The recoil ejection of O from the surface of rearranged form of fluorinated β-Ga2O3(010), with terminal F and bridging F (12.45 eV recoil of an O lying 1.75 Å below the topmost atom (3 O-Ga bonds to the surface) at 50° to the outward normal, random open azimuth, 1.37 nm² supercell, 0 K, one trajectory) was studied in r2SCAN molecular dynamics, where its net upward shift of the oxygen atom 6.87 fs into the trajectory equals 0.53 Å, its net upward shift of the oxygen atom 14.79 fs into the trajectory equals 1.03 Å, its net upward shift of the oxygen atom 25.26 fs into the trajectory equals 1.56 Å, its net upward shift of the oxygen atom 36.03 fs into the trajectory equals 2.04 Å, its net upward shift of the oxygen atom 48.69 fs into the trajectory equals 2.52 Å and its net upward shift of the oxygen atom 66.17 fs into the trajectory equals 3.06 Å.